Calculated properties

Crystal & Symmetry & System & Method & Remark & Result \\
\hline
cubic Ca$_{2}$ScCuO$_{6}$ & Fm$\bar{3}$m & - & r2SCAN & - & density of states within about 0.4 eV of the Fermi level 0.378 states/eV per atom \\
orthorhombic Ca$_{2}$Pb (100) & Pnma & 11.0 Å film & vdW-DF2 & - & electron affinity 2.94 eV \\
orthorhombic BaSrZnAs$_{2}$ & Cmc2$_{1}$ & neutral As vacancy (8-fold site), 30-atom cell & r2SCAN+D4 & - & net spin moment of the cell 1 μB; largest spin moment on one atom 0.113 μB \\
tetragonal VMo$_{4}$Si$_{10}$ & I4/mmm & - & SevenNet-0 (machine-learned potential) & - & shear modulus (Hill average) 57.87 GPa; Young's modulus (Hill average) 158.0 GPa; elastic constant C11 263.5 GPa; elastic constant C12 144.8 GPa; elastic constant C13 143.9 GPa; elastic constant C33 398.0 GPa \\
tetragonal Ca$_{2}$Sc$_{2}$Sb$_{2}$P (100) & I4/mmm & 9.7 Å film & r2SCAN & - & density of states within about 0.2 eV of the Fermi level 0.638 states/eV per atom \\
trigonal Cs$_{2}$LiCrBr$_{6}$ (10$\bar{1}$0) & P$\bar{3}$m1 & 12.9 Å film & r2SCAN & - & computed band gap 2.19 eV \\
orthorhombic In$_{2}$TeS & Ima2 & - & r2SCAN & doubtful: the cell and its end members may not have kept one structure & energy of mixing from InTe and InS in the I4/mcm structure 24.99 meV/atom \\
trigonal Ni$_{2}$AgIn$_{2}$ (10$\bar{1}$0) & P$\bar{3}$m1 & 11.2 Å film & r2SCAN & doubtful: the cell's symmetry or starting geometry may have kept it from a lower structure & surface energy 1.36 J/m2 \\
rhombohedral Cu$_{3}$VSe$_{3}$S & R3m & - & MACE-MPA-0+D3(BJ) (machine-learned potential) & - & shear modulus (Hill average) 26.70 GPa; Young's modulus (Hill average) 66.40 GPa; highest zone-centre vibration of the computed cell 392.2 cm⁻¹; energy of mixing from Cu3VSe4 and Cu3VS4 in the P-43m structure -3.66 meV/atom; Poisson's ratio (Hill average) 0.243; longitudinal speed of sound in a polycrystal 3.870 km/s \\
rhombohedral TiMo$_{4}$ (0001) & R$\bar{3}$m & 4.5 Å film & r2SCAN & - & work function 3.69 eV \\
tetragonal MgCu$_{2}$SiS$_{4}$ & I$\bar{4}$2m & - & HSE06 & - & formation energy -0.86 eV/atom \\
tetragonal ScPd$_{7}$Ga$_{2}$ & I4/mmm & Li dopant on a Pd site (4-fold site), 7.14% Li & r2SCAN & - & density of states within about 0.4 eV of the Fermi level 0.254 states/eV per atom \\
zircon-type NdCrO$_{4}$ & - & - & PBEsol & - & computed band gap 0.00 eV \\
tetragonal Mg$_{4}$LaIr$_{2}$ (100) & P4$_{2}$/mnm & 12.6 Å film & HSE06 & doubtful: it includes the strain energy of another functional's geometry & surface energy 1.33 J/m2 \\
monoclinic La$_{2}$Pd$_{2}$Au$_{3}$ & C2/m & - & PBEsol & without LO-TO splitting & highest zone-center phonon 162 cm-1 \\
orthorhombic ScVO$_{4}$ & Cmcm & Hf dopant on a vanadium site, 1 in 6 & r2SCAN & doubtful & substitution energy 1.07 eV \\